Calculated properties

Crystal; Space group; Theory; Calculated bandgap energy [eV]
Ga2Cd3S6; R3, No. 146; HSE06; 2.68